First-principles data

Task: estimate the PBEsol result for intergranular diffusion of B along the Σ5 (210)[001] symmetrical tilt boundary in fcc Cu (remark: the same calculation in r2SCAN missed its lab check).
Answer: energy of substitutional B relative to the lowest-energy B configuration there 0.28 eV and ΔE(B_i) relative to the most stable B state there 0.00 eV